Calculated properties

Formula & Symmetry & Case & Theory & Result \\
\hline
InAlAsSb & R3m & - & PBEsol & lattice constant a 4.305 Å; lattice constant c 21.34 Å \\
GeSi5 & Imm2 & - & PBEsol & lattice constant a 3.876 Å; lattice constant b 11.62 Å; lattice constant c 5.475 Å; density 2.870 g/cm³; mean distance to the nearest neighbour 2.361 Å; shortest distance between two atoms other than H 2.353 Å \\
Sc2S3 & Fddd & Pb substitutional on Sc (site 2 of 2), 1/16 substitution & PBEsol & lattice constant a 7.401 Å; lattice constant b 10.39 Å; lattice constant c 21.89 Å; mean distance from the doped site to its 6 nearest neighbours 2.714 Å; change in volume per atom 2.375 % \\
NbHfTe4 & P-6m2 & - & rev-vdW-DF2 & lattice constant a 3.777 Å; lattice constant c 13.86 Å \\
Sc5Al2N7 & C2/m & C substituting for N (site 3 of 4), 14.3% C & r²SCAN & lattice constant a 10.35 Å; lattice constant b 3.107 Å; lattice constant c 9.445 Å; mean distance from the doped site to its 6 nearest neighbours 2.234 Å; change in volume per atom 1.675 % \\
CoNi3Si8 & Cmmm & Fe substitutional on Ni (site 1 of 2), 1/6 substitution & PBEsol & lattice constant a 7.556 Å; lattice constant b 10.68 Å; lattice constant c 3.782 Å; mean distance from the doped site to its 8 nearest neighbours 2.285 Å; change in volume per atom -0.522 % \\
Nb2MoSi6 & C222 & Ta substitutional on Nb, dopant: Ta, 25% & r²SCAN & lattice constant a 4.712 Å; lattice constant b 8.249 Å; lattice constant c 6.532 Å; mean distance from the doped site to its 10 nearest neighbours 2.681 Å; change in volume per atom -0.145 % \\
MgIn2Se4 & R-3m & Ag substitutional on Mg, 1/4 substitution & rev-vdW-DF2 & lattice constant a 4.096 Å; lattice constant c 39.95 Å; mean distance from the doped site to its 6 nearest neighbours 2.745 Å; change in volume per atom 0.134 % \\
CdZnSSe & R3m & - & PBEsol & lattice constant a 4.045 Å; lattice constant c 19.86 Å; density 5.115 g/cm³; mean distance to the nearest neighbour 2.397 Å; shortest distance between two atoms 2.312 Å \\
GeSiN2O & P21 & - & PBEsol & lattice constant a 5.390 Å; lattice constant b 5.001 Å; lattice constant c 5.405 Å; density 3.693 g/cm³; mean distance to the nearest neighbour 1.707 Å; β of the conventional cell 116.7 ° \\
Cs2LiGaCl6 & R-3m & - & PBEsol & lattice constant a 7.132 Å; lattice constant c 35.10 Å; density 3.578 g/cm³; mean distance to the nearest neighbour 2.634 Å; mean distance from Li to its 6 nearest neighbours 2.559 Å \\
SrAs2O6 & P-31m & Si substitutional on As, 1/6 substitution & PBEsol & lattice constant a 4.872 Å; lattice constant c 5.438 Å; mean distance from the doped site to its 6 nearest neighbours 1.794 Å; change in volume per atom -1.183 % \\
LaN3O6 & R3m & Sr substitutional on La, 1/5 substitution & PBEsol & lattice constant a 10.36 Å; lattice constant c 4.274 Å; mean distance from the doped site to its 9 nearest neighbours 2.647 Å; change in volume per atom 0.749 % \\
B3 MgSe & - & I substitutional on Se, 1/16 substitution & PBEsol & lattice constant a 5.994 Å; mean distance from the doped site to its 4 nearest neighbours 2.982 Å; change in volume per atom 2.954 % \\
HfSiO4 & I-4m2 & biaxially strained by +1% in the ordered crystal's own (001) plane & PBE & lattice constant a 5.888 Å; lattice constant c 8.117 Å \\
TiTaAl4 & Imma & - & PBEsol & lattice constant a 3.931 Å; lattice constant b 3.933 Å; lattice constant c 24.36 Å \\
ZnGeN2 & R3m & C substitutional on N (next to 1 Ge and 3 Zn), at a (0001) biaxial strain of -0.8% (ordered structure's axes), site fraction 1/14 & PBEsol & lattice constant a 3.158 Å; lattice constant c 15.89 Å; mean distance from the doped site to its 4 nearest neighbours 1.914 Å; change in volume per atom 0.519 % \\
Ge2PBr & - & S substitutional on Br in a sheet, 1/8 substitution & PBE & lattice constant a 3.758 Å; lattice constant b 4.692 Å; height between the outermost atoms 8.652 Å; mean distance from the doped site to its 2 nearest neighbours 2.310 Å; change in area per atom 1.114 % \\
GaSb & P3m1 & - & PBE & lattice constant a 4.380 Å; lattice constant c 7.221 Å \\
SnGe4SiN8 & C2/m & - & PBEsol & lattice constant a 10.13 Å; lattice constant b 5.840 Å; lattice constant c 5.895 Å \\
MgHgSe2 & R3m & Te substituting for Se (next to 1 Hg and 3 Mg), 1 in 14 & r²SCAN & lattice constant a 4.327 Å; lattice constant c 20.96 Å; mean distance from the doped site to its 4 nearest neighbours 2.778 Å; change in volume per atom 1.653 % \\
HfZrNbN3 & I4mm & - & PBEsol & lattice constant a 3.162 Å; lattice constant c 13.48 Å; density 9.971 g/cm³; mean distance to the nearest neighbour 2.201 Å; shortest distance between two atoms 2.149 Å \\
ordered Ta0.5Nb0.5Co3 & Fm-3m & Mo substitutional on Ta, 1/4 substitution & r²SCAN & lattice constant a 7.190 Å; mean distance from the doped site to its 12 nearest neighbours 2.513 Å; change in volume per atom -0.544 % \\
PtAu3 & C2/m & - & PBEsol & lattice constant a 9.443 Å; lattice constant b 2.847 Å; lattice constant c 4.953 Å; density 19.90 g/cm³; mean distance to the nearest neighbour 2.828 Å; β of the conventional cell 99.93 ° \\
ZrSSe & C2/m & N substitutional on S, dopant: N, 8.33% & PBE+D3(BJ) & lattice constant a 13.28 Å; lattice constant b 3.668 Å; lattice constant c 6.369 Å; mean distance from the doped site to its 3 nearest neighbours 2.054 Å; change in volume per atom -1.317 % \\
Pt3PdGeSi3 & Pm & - & PBEsol & lattice constant a 5.621 Å; lattice constant b 3.587 Å; lattice constant c 6.003 Å; β of the conventional cell 90.09 ° \\
TiWSi4 & F222 & - & PBEsol & lattice constant a 4.645 Å; lattice constant b 8.190 Å; lattice constant c 8.531 Å \\
La3Y & P63/mmc & - & PBE & lattice constant a 7.513 Å; lattice constant c 5.995 Å \\
ordered Zr0.8Ti0.2C & C2/m & - & PBE & lattice constant a 10.88 Å; lattice constant b 3.285 Å; lattice constant c 8.035 Å; density 6.281 g/cm³; mean distance to the nearest neighbour 2.289 Å; β of the conventional cell 119.5 ° \\
BaFe2PAs & I4mm & K substitutional on Ba, 1/5 substitution & r²SCAN & lattice constant a 3.829 Å; lattice constant c 12.67 Å; mean distance from the doped site to its 22 nearest neighbours 3.651 Å; change in volume per atom -0.096 % \\
Li6SbBi & R-3m & Sn substituting for Bi, under -0.5% of biaxial strain in the (0001) plane ({111} on the underlying cubic axes), 1 in 4 & PBEsol & lattice constant a 4.621 Å; lattice constant c 22.88 Å; mean distance from the doped site to its 8 nearest neighbours 2.825 Å; change in volume per atom 0.182 % \\
SrTiNi2Sb2 & R3m & - & PBEsol & lattice constant a 4.256 Å; lattice constant c 23.77 Å \\